Simulation summary

With transition-state theory with Eckart tunneling on ωB97M-V//ωB97X-D3(BJ), we obtain for the gas-phase ligand exchange Nb(CH3O)5 + Si2H6 → NbH(CH3O)4 + CH3OSiH2SiH3 (remark: not checked against measurements) a log10 of the per-collision reaction probability at 100 °C in the high-pressure limit of -10.4, a log10 of the per-collision reaction probability at 200 °C in the high-pressure limit of -9.6, a log10 of the per-collision reaction probability at 300 °C in the high-pressure limit of -9.0 and a log10 of the per-collision reaction probability at 400 °C in the high-pressure limit of -8.6.